compound & symmetry & system & functional & remark & result \\
\hline
MnV3Cr3Ru & Pmmm & - & SevenNet-l3i5 (machine-learned potential) & doubtful: the cell and its end members may not have kept one structure & excess enthalpy over a mechanical mixture of Pmmm V4Cr3Ru and Pmmm Mn4Cr3Ru 9.230 meV atom⁻¹ \\
Ba6Pt2PdAu & R3 & Cu substituting for Pt (site 1 of 2), 1 in 6 & WC & doubtful: it includes the strain energy of another functional's geometry & substitution energy 1.93 eV \\